First-principles data

We ran rev-vdW-DF2 on r2SCAN+rVV10 geometries on the reaction Si-C + H2O → Si-OH + H-C of one molecule with one Si-C bond in amorphous SiBCN with 8% H (modelled as Si28B24N54C8H10) (lowest found in a search over such bonds) (remark: the same calculation in r2SCAN+rVV10 missed its lab check on reaction energies; the glass is a bond-switching model; this glass's gap and easiest reactions may be those of defects) and found that its reaction energy relative to the gas-phase molecule and the pristine glass (negative = exothermic) is -1.38 eV. We ran r²SCAN on the As<sub>O</sub> defect in MgAl<sub>2</sub>O<sub>4</sub> spinel (remark: this charge state isn't settled) and found that its arsenic Bader net charge at a total defect charge of +3 is 0.37 e. When an O atom (bonded to 1 Ga and 3 Zn at 1.83 to 2.18 Å) in amorphous Ga-Zn oxide (Ga:Zn = 1:5) (defect-free, quenched sample 1) is calculated with HSE06 on r2SCAN geometries (remark: such values missed their lab check; a learned potential made the glass), the ¹⁷O quadrupolar coupling constant C_Q is -3.10 MHz. We ran LAK ΔSCF on r2SCAN geometries on a metal with a share of the trapped electrons at interstitial H (charge -1; with two electrons trapped on metals) in amorphous In-Ga-Zn oxide (In:Ga:Zn = 1:1:2) (remark: not checked against measurements; a learned potential made the glass; some sites may ionize in a larger cell; some sites include a lasting rearrangement of the glass; most sites are probably less stable than at charge +1) and found that its 1-standard-deviation spread of the Zn 2p XPS chemical shift over the 8 sites at which that atom is zinc is 0.21 eV.